First-principles data

According to RPBE on rescaled r²SCAN geometries, a freestanding 1.84 nm (111) film of cubic cobalt disilicide (space group Fm-3m) (18 atomic layers, both faces Si-terminated and cut 0.77 Å above the next Co layer, with 8.2 O atoms/nm² adsorbed in an ordered layer on the top face) (remark: not checked against measurements) has a surface binding energy per adsorbed O atom with respect to ½ O2 (negative if favourable, not ZPE-corrected) of -2.22 eV.

According to r²SCAN, a freestanding 0.66 nm (111) film of cubic rhodium (space group Fm-3m) (3 atomic layers, with 8 O atoms/nm² adsorbed in an ordered layer on the top face) (remark: not checked against measurements; magnetic here, unlike the bulk, perhaps spuriously) has a surface binding energy per adsorbed O atom with respect to ½ O2 (negative if favourable, not ZPE-corrected) of -1.89 eV.

According to RPBE on rescaled r²SCAN geometries, a freestanding 1.1 nm (100) film of cubic cobalt monosilicide (space group P213) (20 atomic layers, both faces Co/Si-terminated and cut 0.87 Å above the next Co/Si layer, with 5.2 O atoms/nm² adsorbed in an ordered layer on the top face) (remark: not checked against measurements) has a surface binding energy per adsorbed O atom with respect to ½ O2 (negative if favourable, not ZPE-corrected) of -2.36 eV.

At the RPBE on rescaled r²SCAN geometries level, a freestanding 0.7 nm (10-10) film of hexagonal ruthenium (space group P63/mmc) (6 atomic layers, both faces Ru-terminated and cut 0.78 Å above the next layer, with 8.7 O atoms/nm² adsorbed in an ordered layer on the top face) (remark: not checked against measurements) shows a surface binding energy per adsorbed O atom with respect to ½ O2 (negative if favourable, not ZPE-corrected) of -2.14 eV.

According to RPBE on rescaled r²SCAN geometries, a freestanding 1.09 nm (110) film of cubic iridium (space group Fm-3m) (8 atomic layers, with 9.5 O atoms/nm² adsorbed in an ordered layer on the top face) (remark: not checked against measurements) has a surface binding energy per adsorbed O atom with respect to ½ O2 (negative if favourable, not ZPE-corrected) of -1.65 eV.

According to PBEsol on rescaled r²SCAN geometries, a freestanding 1.89 nm (111) film of cubic scandium trialuminide (space group Pm-3m) (8 atomic layers, with 3.5 O atoms/nm² adsorbed in an ordered layer on the top face) (remark: not checked against measurements) has a surface binding energy per adsorbed O atom with respect to ½ O2 (negative if favourable, not ZPE-corrected) of -4.67 eV.